Task: estimate the r²SCAN result for Zr4IrAu in P4/mmm.
Answer: Au quadrupolar coupling magnitude 257 MHz and frequency of the uppermost Au NQR line 128 MHz

Task: estimate the r²SCAN result for Li2MgSi in P-43m.
Answer: effective mass of the electron polaron 0.59 m₀

Q: What does r²SCAN give for FeAl2Si2 in C2/m?
A: The volume per atom is 13.9 A^3/atom.

Q: What does r2SCAN with HSE06's shift give for amorphous S-Sb (37 at.% Sb, balance S)?
A: The calculated Tauc-plot optical bandgap is 1.941 eV and the refractive index at a wavelength of 1550 nm is 2.664.

Q: What does r2SCAN with spin–orbit coupling give for CaFe2Ga9 in P6/mmm?
A: The magnetocrystalline anisotropy K is 0.027 MJ/m³ and the anisotropy energy E_ani is 0.017 meV per magnetic atom.

Q: What does r2SCAN+rVV10 give for Cs2US3 in C2/m?
A: The average net Bader charge per Cs atom is 0.78 e, the average net Bader charge per U atom is 2.14 e and the average net Bader charge per S atom is -1.24 e.

Q: What does r2SCAN with HSE06 band edges give for a Na_{Ba} center in NaBa4Sb3O12 in Im-3m (under the most favorable growth conditions for the defect) (remark: further charges may be stable)?
A: The defect formation energy with EF halfway between the VBM and CBM is 1.43 eV.

Q: What does r2SCAN+rVV10 give for AgMg(110)/graphite-type C(0001) (remark: this method failed its lab check)?
A: The work of separation is 0.32 J m⁻² and the metal–substrate work of adhesion Wa (not exceeding 2σ_metal) is 0.32 J m⁻².

Q: What does r²SCAN give for V2MoIr in P4/mmm?
A: The T_Curie is 207 K, the mean-field transition temperature TMF is 230 K, the Weiss temperature is 230 K and the energy span of the magnon dispersion is 450 meV.

Task: estimate the r2SCAN+rVV10 result for the 189Os Mössbauer spectrum of OsOCl3 in P42/mnm.
Answer: quadrupole coupling eQV_zz at the Os site -33.42 mm/s, electric field gradient Vzz at Os -46.9 ×10²¹ V/m² and electric field gradient asymmetry η at the osmium nucleus 0.01

Task: estimate the r2SCAN with spin–orbit coupling result for FePd2Ag in R3m.
Answer: magnetocrystalline anisotropy K 0.17 MJ/m³ and anisotropy energy E_ani 0.064 meV per magnetic atom

Task: estimate the r²SCAN result for Zr4PtAu in P4/mcc.
Answer: elastic tensor component C66 3.2 GPa